Computed values

* Sr3Au9Ag2 in C2/m, Ni substituting for Au (8-fold site), 1 in 18: r2SCAN density of states within about 0.4 eV of the Fermi level 0.317 states/eV per atom
* HfTiMoNi in P4mm, neutral nickel vacancy, vs. pure elements, 32 atoms/cell: r2SCAN defect formation energy 1.9 eV
* MgZnSSe in P63mc: r2SCAN calculated band gap 2.6 eV
* Pb2AuI7(100) surface in P-1, 4.3 Å slab: r2SCAN electron affinity 5.2 eV